Within HSE06@PBE, Zr<sub>7</sub>P<sub>4</sub>O<sub>8</sub> (space group P-1, triclinic) is found to have a theoretical energy band gap of 1.36 eV. CdZnNb<sub>2</sub>S<sub>7</sub> (space group C2, monoclinic) was studied in PBE0@PBE, where its theoretical energy band gap equals 2.28 eV. ordered AlP<sub>0.6</sub>As<sub>0.4</sub> (space group I-4m2, tetragonal) (ε<sub>biax</sub> = -2.25% in the (110) plane) was studied in HSEsol, where its theoretical energy band gap equals 1.87 eV. Within PBE, Ba<sub>2</sub>Ge (space group Pnma, orthorhombic) (+1% uniaxial deformation along [100]) is found to have a theoretical energy band gap of 0.00 eV.